Calculated properties

a-InGaO (In:Ga = 3:1), O atom (neighbours Ga at 1.80 Å (which has 4 O), In at 2.12 Å (6 O), In at 2.16 Å (5 O); 5.28 Å from the defect) at an O vacancy holding one H (charge 0; as H on metal; the missing O was bonded to 2 In and 2 Ga; nearest metals Ga at 2.0 Å, In at 2.3 Å, Ga at 2.4 Å, In at 2.4 Å and Ga at 3.4 Å) by r2SCAN (remark: not checked against measurements; a learned potential made the glass; it may ionize in a larger cell; this form is never the stable one in HSE06) -> ¹⁷O a_iso -55.5 MHz, ¹⁷O hyperfine tensor eigenvalue closest to zero -45.1 MHz, intermediate-magnitude principal value of the ¹⁷O hyperfine tensor -45.4 MHz, principal value of A(¹⁷O) with the largest magnitude -76.0 MHz
InGaZnO4 quenched into the amorphous state at 270 K ps⁻¹, O atom (bonded to 1 In, 1 Ga and 1 Zn; 3.53 Å from the defect) at an O vacancy holding two H (charge +2; as one H on metal and a hydroxyl; the missing O was bonded to 3 Zn; nearest metals Zn at 1.8 Å, Zn at 2.2 Å, Zn at 2.5 Å, Zn at 3.2 Å and In at 3.7 Å) by r2SCAN (remark: such values missed their lab check; a learned potential made the glass) -> ¹⁷O quadrupole coupling C_Q (eQV_zz/h) 4.04 MHz, η_Q 0.47